Q: What does vdW-DF2 give for RuO4 adsorbed on Ru(0001)-(2×2)-O with 0.25 ML O in hcp hollows (molecularly adsorbed at 0.99 per nm²) (remark: partly dissociated, with a bond stretched by over 18%; at best metastable, as a reacted form is lower in r2SCAN+rVV10)?
A: The length of the shortest adsorbate-to-surface O-Ru bond is 2.15 Å.